When Li at an interstitial site (Li<sub>i</sub>) in 4H-silicon carbide (4H host, 1×10²⁰ defects per cm³ in charge state +1, scattering by free electrons and holes omitted) is calculated with r2SCAN + T-matrix and Boltzmann transport (remark: this method missed its lab check on dopants that give free carriers; the defect's scattering is probably a little low), the in-plane (⊥ c) lattice thermal conductivity at room temperature is 372 W m-1 K-1 and the κ<sub>L</sub> ∥ c at room temperature is 316 W m-1 K-1.

When the O vacancy in rutile tin dioxide (neutral, defect concentration 1 × 10²⁰ cm⁻³) is calculated with r2SCAN + T-matrix and Boltzmann transport (remark: this method missed its lab check; a lower structure may have been missed; this charge state may not be the stable one), the in-plane (⊥ c) lattice thermal conductivity at room temperature is 24.5 W m-1 K-1 and the κ<sub>L</sub> ∥ c at room temperature is 36.1 W m-1 K-1.

When a Hf atom occupying an In lattice site (HfIn) in bixbyite indium oxide (Ia-3, no. 206) (indium site of C2 point symmetry, charge q = +1, scattering from mobile carriers omitted, [defect] = 1 × 10²⁶ m⁻³) is calculated with r2SCAN + T-matrix and Boltzmann transport (remark: this method missed its lab check on dopants that give free carriers; the defect's scattering is probably a little low), the LTC at room temperature with a 20 nm boundary MFP is 3.69 W m-1 K-1, the LTC at room temperature with a 100 nm boundary MFP is 6.14 W m-1 K-1 and the LTC at room temperature with a 1000 nm boundary MFP is 10.3 W m-1 K-1.

When a P atom occupying an As lattice site (PAs) in zincblende gallium arsenide (neutral, defect concentration 1 × 10²⁰ cm⁻³) is calculated with r2SCAN + T-matrix and Boltzmann transport (remark: this method missed its lab check), the LTC at room temperature with the defect modelled solely by its mass difference ΔM is 38.5 W m-1 K-1 and the lattice thermal conductivity κ<sub>L</sub> at room temperature including only the force-constant perturbation of the defect is 41.6 W m-1 K-1.

We ran PBEsol (partly with r2SCAN force constants) + T-matrix and Boltzmann transport on a Sn atom occupying a P lattice site (SnP) in 3C-gallium phosphide (N<sub>defect</sub> = 1e20 cm^-3, charge state -1, free-carrier scattering omitted) (remark: the same calculation in r2SCAN missed its lab check on dopants that give free carriers; the defect's scattering is probably a little low) and found that its LTC at room temperature with a 20 nm boundary MFP is 6.17 W m-1 K-1, its LTC at room temperature with a 100 nm boundary MFP is 12.4 W m-1 K-1 and its LTC at room temperature with a 1000 nm boundary MFP is 22.0 W m-1 K-1.

When P at an interstitial site (P<sub>i</sub>) in alpha-alumina (R-3c, no. 167) (charge state +3, free-carrier scattering neglected, defect concentration 1 × 10²⁰ cm⁻³, directionally averaged) is calculated with PBEsol (partly with r2SCAN force constants) + T-matrix and Boltzmann transport (remark: the same calculation in r2SCAN missed its lab check on dopants that give free carriers; the defect's scattering is probably a little low), the LTC at room temperature with a 20 nm boundary MFP is 9.20 W m-1 K-1, the LTC at room temperature with a 100 nm boundary MFP is 14.2 W m-1 K-1 and the LTC at room temperature with a 1000 nm boundary MFP is 21.1 W m-1 K-1.

We ran r2SCAN + T-matrix and Boltzmann transport on a B atom occupying a Sb lattice site (BSb) in gallium antimonide-I (N<sub>defect</sub> = 1e20 cm^-3, charge state -2, free-carrier scattering omitted) (remark: this method missed its lab check on dopants that give free carriers) and found that its LTC at room temperature with the defect modelled solely by its mass difference ΔM is 26.4 W m-1 K-1.

When Zn at an interstitial site (Zn<sub>i</sub>) in carbon (Fd-3m, no. 227) (q = -1, 1 unpaired spin, defect density 1e20 cm⁻³, without phonon-carrier scattering) is calculated with PBEsol (partly with r2SCAN force constants) + T-matrix and Boltzmann transport (remark: the same calculation in r2SCAN missed its lab check on dopants that give free carriers; leaves out scattering by the defect's spin or reorientation; from a small supercell, whose images affect the defect strongly), the LTC at room temperature with a 20 nm boundary MFP is 58.5 W m-1 K-1, the LTC at room temperature with a 100 nm boundary MFP is 139 W m-1 K-1 and the LTC at room temperature with a 1000 nm boundary MFP is 237 W m-1 K-1.